First-principles data

Q: What does SevenNet-l3i5 (machine-learned potential) give for CsLaS2 [P63/mmc]?
A: The C44 is 14.60 GPa, the Hill-averaged Poisson ratio is 0.275, the longitudinal wave velocity of the polycrystalline aggregate is 3.691 km s⁻¹, the polycrystalline transverse sound velocity is 2.057 km s⁻¹ and the Debye temperature (elastic) is 212.2 K.

Task: estimate the HSE06 result for tetragonal GdOCl [P4/nmm] (remark: without LO-TO splitting).
Answer: highest phonon wavenumber at q = 0 (without LO–TO splitting) 574 cm^-1

Q: What does vdW-DF3-opt1 give for monoclinic Y2PS [C2/m]?
A: The theoretical E_gap is 0.00 eV.

Q: What does HSE06 give for Cu3Au-type CrPt3 (+1.5% equibiaxial strain in (110))?
A: The theoretical E_gap is 0.00 eV.